First-principles data

Compound  Space group  Method  Remark  Result  experiment
WSn2S2Se4  P3m1  rVV10  -  density 6.120 g/cm3; mean nearest-neighbour distance 2.645 Å; length of lattice vector a 3.720 Å; c 18.14 Å; average of the 6 shortest interatomic distances from the W site 2.581 Å  -
CaSbAsO6  P312  r2SCAN meta-GGA  -  density 4.936 g/cm3; mean nearest-neighbour distance 1.922 Å; length of lattice vector a 5.055 Å; c 5.058 Å; average of the 6 shortest interatomic distances from the Ca site 2.391 Å  -
SnSi5  P3m1  r2SCAN meta-GGA  -  density 3.207 g/cm3; mean nearest-neighbour distance 2.388 Å; length of lattice vector a 3.978 Å; c 9.791 Å; average of the 4 shortest interatomic distances from the Sn site 2.532 Å  -
Ti2Pt2Ni2InAl  P-4m2  r2SCAN meta-GGA  -  density 10.55 g/cm3; mean nearest-neighbour distance 2.622 Å; length of lattice vector a 4.246 Å; c 6.504 Å; average of the 13 shortest interatomic distances from the Ni site 2.798 Å  -
Sc3As2  R-3m  r2SCAN meta-GGA  -  density 4.211 g/cm3; mean nearest-neighbour distance 2.681 Å; length of lattice vector a 6.274 Å; c 19.76 Å; average As-site bond length (first coordination sphere) 2.902 Å  -
RbCl3  R-3m  HSE06 hybrid DFT  -  density 1.789 g/cm3; mean nearest-neighbour distance 2.541 Å; length of lattice vector a 5.383 Å; average of the 6 shortest interatomic distances from the Rb site 3.361 Å  -
lead zinc tin sulfide PbZnSnS3  P3m1  DFT (PBEsol)  -  density 6.202 g/cm3; mean nearest-neighbour distance 2.679 Å; length of lattice vector a 3.904 Å; c 9.887 Å; average of the 6 shortest interatomic distances from the Zn site 2.623 Å  -
hafnium zirconium niobium nitride Hf2Zr3NbN6  P-62m  r2SCAN meta-GGA  -  density 9.589 g/cm3; mean nearest-neighbour distance 2.259 Å; length of lattice vector a 5.436 Å; c 5.465 Å; average of the 6 shortest interatomic distances from the Nb site 2.251 Å  -
Ti4MoWC4  Pm  r2SCAN meta-GGA  -  density 7.426 g/cm3; mean nearest-neighbour distance 2.110 Å; length of lattice vector a 5.261 Å; b-axis lattice constant 3.038 Å; c 7.476 Å; interaxial angle β in the conventional cell 103.6 degrees  -
TeBiBr  P3m1  r2SCAN+D3(BJ)  -  density 6.553 g/cm3; mean nearest-neighbour distance 3.049 Å; length of lattice vector a 4.288 Å; c 6.629 Å; average of the 6 shortest interatomic distances from the Bi site 3.063 Å  density = 6.65 g/cm³, a = 4.23 Å (CdI2 type (C6))
CaLa2GeN  P4/mmm  r2SCAN meta-GGA  -  density 5.530 g/cm3; mean nearest-neighbour distance 2.663 Å; length of lattice vector a 5.025 Å; c 4.811 Å; average of the 12 shortest interatomic distances from the Ge site 3.503 Å  -
ZrIn2  Fddd  r2SCAN meta-GGA  -  density 7.706 g/cm3; mean nearest-neighbour distance 3.018 Å; length of lattice vector a 5.905 Å; b-axis lattice constant 9.078 Å; c 10.32 Å; average of the 10 shortest interatomic distances from the In site 3.159 Å  -
RbCa3ZnPAs2  Pmm2  r2SCAN meta-GGA  -  density 3.022 g/cm3; mean nearest-neighbour distance 2.891 Å; length of lattice vector a 4.473 Å; b-axis lattice constant 5.097 Å; c 10.89 Å; average of the 4 shortest interatomic distances from the Ca site 2.882 Å  -
barium magnesium oxide Ba3Mg4O7  Immm  r2SCAN meta-GGA  -  density 4.423 g/cm3; mean nearest-neighbour distance 2.163 Å; length of lattice vector a 3.531 Å; b-axis lattice constant 4.667 Å; c 28.30 Å; average of the 6 shortest interatomic distances from the Mg site 2.387 Å  -
niobium cadmium iodide NbCdI4  C2/m  r2SCAN+D3(BJ)  doubtful: the cells may be in different spin or electronic states, so their differences needn't come from the stated change  density 5.852 g/cm3; mean nearest-neighbour distance 2.859 Å; average of the 6 shortest interatomic distances from the Nb site 2.846 Å  -
Pt-Ag-Cu compound PtAgCu2  P2/m  r2SCAN meta-GGA  -  density 12.71 g/cm3; mean nearest-neighbour distance 2.649 Å; length of lattice vector a 4.509 Å; b-axis lattice constant 2.784 Å; c 4.774 Å; interaxial angle β in the conventional cell 110.4 degrees  -